Simulation summary

HCOOH* → COOH* + H* on Mo(110) precovered with 10.7 F/nm², 1.12 nm² of surface per periodic cell by rev-vdW-DF2 (remark: this method missed its lab check on clean surfaces' barriers; the layer rearranges into a higher form than its reference, and a lower one may exist; the layer has a lower arrangement that the search missed; the barrier may be too high, as the path starts above the reactants' lowest state) => E_a from the adsorbed reactant 0.46 eV, E_a of the reverse step, with the products adsorbed apart as the reference 1.05 eV